Computed values

crystal & space group & case & method & remark & result \\
\hline
α-Y2Si2O7 & P-1 & neutral O vacancy (site 4 of 14), 44-atom cell & mBEEF & - & calculated widest gap near the Fermi level 3.323 eV; calculated gap between filled and empty levels 3.323 eV \\
stannite SnCdCu$_2$Te$_4$ & - & point defect S$_{\mathrm{Te}}$, x_S = 6.25% & revPBE0 & doubtful & calculated widest gap near the Fermi level 1.283 eV \\